{"formula": "Br1 Cl1 Hf1 S2", "sg": "No. 1", "xc": "HLE17", "remark": "doubtful", "conduction-band effective mass [m₀]": 3.38}
{"formula": "Cd2AlPN4", "sg": "Pmn21", "xc": "r2SCAN", "conduction-band effective mass [m₀]": 0.29}
{"formula": "Sr2AgO2Cl", "sg": "R-3m", "xc": "r2SCAN", "conduction-band effective mass [m₀]": 0.68}
{"formula": "As1 La2 O8 V1", "sg": "No. 119", "xc": "PBEsol+U", "conduction-band effective mass [m₀]": 2.20}
{"formula": "Ba1 F1 Pt1", "sg": "No. 166", "xc": "BLYP", "conduction-band effective mass [m₀]": 0.34}
{"formula": "F1 Se1 Y1", "sg": "No. 129", "xc": "TASK", "conduction-band effective mass [m₀]": 1.44}
{"formula": "ordered GaSbTe2.5Se0.5", "sg": "No. 8", "xc": "HSE06+D3(BJ)", "remark": "doubtful", "conduction-band effective mass [m₀]": 0.31}
{"formula": "Cs1 Cu1 S1", "sg": "No. 63", "xc": "AM05", "conduction-band effective mass [m₀]": 0.81}
{"formula": "B2 Ba1 O6 Sr1 Zn1", "sg": "No. 8", "xc": "PBEsol", "conduction-band effective mass [m₀]": 0.49}
{"formula": "I4 K2 Mg1", "sg": "No. 139", "xc": "TASK", "conduction-band effective mass [m₀]": 0.68}
{"formula": "Al2 Cu1 Na1 O4", "sg": "No. 166", "case": "1/1 superlattice", "xc": "r2SCAN", "conduction-band effective mass [m₀]": 0.61}
{"formula": "Ca2 Se3 Sr1", "sg": "No. 164", "xc": "LDA", "conduction-band effective mass [m₀]": 0.35}
{"formula": "Ba4PbTeSe4", "sg": "I4/m", "xc": "r2SCAN", "remark": "doubtful", "conduction-band effective mass [m₀]": 0.21}
{"formula": "Mg4CdS5", "sg": "I-4m2", "xc": "LDA", "conduction-band effective mass [m₀]": 0.22}
{"formula": "Ag1 F2 Na1", "sg": "No. 11", "xc": "r2SCAN", "conduction-band effective mass [m₀]": 0.61}
{"formula": "Pb2 Rb2 Se4 Sr1", "sg": "No. 12", "xc": "PBEsol", "conduction-band effective mass [m₀]": 0.30}